Simulation summary

compound  system  functional  remark  mass-weighted lattice relaxation ΔQ between the +1 and 0 charge states [amu^½ Å]  maximum atomic displacement between charge states +1 and 0 [Å]
gallium nitride  H-F pair (H_i–F_i), spin magnetic moments of 1 and 0 μB in charge states +1 and 0, respectively, metastable in charge state 0  HISS  the same atoms are lower as another defect  5.27  0.56